Computed values

r²SCAN predicts that an O atom (bonded to 2 In and 2 Zn; 3.18 Å from the defect) at an O vacancy (charge 0; the missing O was bonded to 1 In and 3 Zn; nearest metals Zn at 1.7 Å, Zn at 1.8 Å, In at 2.0 Å, Zn at 2.4 Å and In at 3.3 Å) in amorphous In-Zn oxide (In:Zn = 1:3) (remark: such values missed their lab check; a learned potential made the glass) has a NQCC C_Q for ¹⁷O of -1.45 MHz and an asymmetry parameter η of the electric field gradient tensor of 0.84.
r²SCAN predicts that an O atom (bonded to 1 In, 1 Ga and 1 Zn; 3.21 Å from the defect) at an O vacancy (charge 0; the missing O was bonded to 1 In, 1 Ga and 1 Zn; nearest metals Zn at 2.2 Å, In at 2.2 Å, Ga at 2.6 Å, Zn at 3.2 Å and Zn at 3.3 Å) in amorphous InGaZnO4 with a low mass density of 5.53 g cm⁻³ (remark: such values missed their lab check; a learned potential made the glass; it may ionize in a larger cell) has a NQCC C_Q for ¹⁷O of 5.57 MHz and an asymmetry parameter η of the electric field gradient tensor of 0.61.